First-principles data

zinc-blende BeSe (F-43m, #216) / r2SCAN with HSE06 band edges / p-type doping limit above the VBM: -0.70 eV / n-type Fermi-level limit below the conduction band edge: 0.38 eV
tetragonal As2O5 / r2SCAN with HSE06 band edges (remark: only lower bounds) / p-type doping limit above the VBM: 1.54 eV / n-type Fermi-level limit below the conduction band edge: -1.01 eV
monoclinic SrP3 (C2/m, #12) / r2SCAN with HSE06 band edges / p-type doping limit above the VBM: -0.39 eV / n-type Fermi-level limit below the conduction band edge: -0.30 eV